DFT results

Compound  Theory  Remark  Result
CH$_3$CH(C)NCHCNC(CH)CH$_2$ adsorbed on the Ni(111) surface  optB88-vdW//rev-vdW-DF2  the same calculation in rev-vdW-DF2 missed its lab check  E$_{form}$ (ref. CH$_4$(g), NH$_3$(g), H$_2$(g)) 9.89 eV
gas-phase reaction Al(CF3)Cl2 → AlCl2 + CF3  ωB97M-V//PBE0-D3(BJ)  not checked against measurements  ΔH$_{diss}$(298 K) of the bond 327.9 kJ mol⁻¹; Gibbs free energy of reaction at 298 K and 1 bar 280 kJ mol⁻¹; Gibbs free energy of reaction at 500 K and 1 bar 246 kJ mol⁻¹; Gibbs free energy of reaction at 700 K and 1 bar 213 kJ mol⁻¹